* one Y atom incorporated in the a-SiC:H network with 42% H, midgap Fermi level: r²SCAN (remark: not checked against measurements; the glass is a bond-switching model) minimum-energy charge state q 1 e
* Al interstitial in a-Hf₂Si₂O₅N₂, midgap Fermi level: PBEsol on r2SCAN geometries (remark: not checked against measurements; a learned potential made the glass) minimum-energy charge state q 3 e
* Ir interstitial in a-SrTiO₃, midgap Fermi level: r²SCAN (remark: not checked against measurements; a learned potential made the glass) minimum-energy charge state q 1 e
* Co interstitial in a-Zr₂Al₂O₇, midgap Fermi level: DD-PBE0 on r2SCAN geometries (remark: not checked against measurements; a learned potential made the glass) minimum-energy charge state q 2 e
* GaSb in F-43m, S on Sb's site at the Ga core of the 30° Shockley partial, Burgers vector 1/6⟨112⟩, line along ⟨110⟩, glide plane (111), core structure: glide set, with its core atoms paired along the line, one defect per 17.3 Å of line: HSE06 on r2SCAN geometries (remark: not checked against measurements; an electronic state is unsure) stable q (core site, EF − EV = Eg/2) 1 e, equilibrium charge state q in the bulk for EF = E_VBM + Eg/2 1 e
* carbon in Fd3̄m, interstitial carbon atom at the Frank partial dislocation bounding an extrinsic stacking fault, Burgers vector 1/3⟨111⟩, line along ⟨110⟩, fault plane (111), core structure: 5/7 ring, with every atom fourfold, one defect per 10.1 Å of line: HSE06 on r2SCAN geometries (remark: not checked against measurements) stable q (core site, EF − EV = Eg/2) 0.00 e, equilibrium charge state q in the bulk for EF = E_VBM + Eg/2 0.00 e, (+2/+1) transition level above the bulk valence band maximum for the defect at the dislocation core 0.31 eV, (+1/0) transition level above the bulk valence band maximum for the defect at the dislocation core 1.26 eV, (0/-1) transition level above the bulk valence band maximum for the defect at the dislocation core 3.54 eV, (-1/-2) transition level above the bulk valence band maximum for the defect at the dislocation core 4.02 eV
* gallium arsenide in F4̄3m, undissociated screw dislocation with interstitial H at its core,, Burgers vector 1/2⟨110⟩, line along ⟨110⟩, core structure: glide set, reconstructed with a double period, one defect per 16.0 Å of line: HSE06 on r2SCAN geometries (remark: not checked against measurements) stable q (core site, EF − EV = Eg/2) 1 e, equilibrium charge state q in the bulk for EF = E_VBM + Eg/2 1 e, (+1/-1) transition level above the bulk valence band maximum for the defect at the dislocation core 0.84 eV, charge transition level ε(+1/-1) in the bulk, relative to the VBM 0.92 eV
* interstitial Ti in a-SiCN:H with 39 at.% H, midgap Fermi level: PBEsol on r2SCAN geometries (remark: not checked against measurements; the glass is a bond-switching model; no lower charge was tried; this method may prefer other sites) minimum-energy charge state q 0.00 e
* Au_i in a-SiN:H ([H] = 20 at.%), midgap Fermi level: PBEsol on r2SCAN geometries (remark: not checked against measurements; the glass is a bond-switching model; no lower charge was tried; the guest binds to a flaw of the glass in some cells; this method may prefer other sites) minimum-energy charge state q 1 e
* Mo interstitial in a-MgAl₂O₄, midgap Fermi level: DD-PBE0 on r2SCAN geometries (remark: not checked against measurements; a learned potential made the glass; a higher charge may be more stable) minimum-energy charge state q 3 e
* one Ga atom inserted into a silicon-rich a-SiN:H network containing 13% hydrogen, midgap Fermi level: DD-PBE0 on r2SCAN geometries (remark: not checked against measurements; the glass is a bond-switching model) minimum-energy charge state q 1 e
* one Ge interstitial in organosilicate glass (SiCOH) with one CH3 per Si, midgap Fermi level: HSE06 on r2SCAN geometries (remark: not checked against measurements; the glass is a bond-switching model; no lower charge was tried) minimum-energy charge state q 0.00 e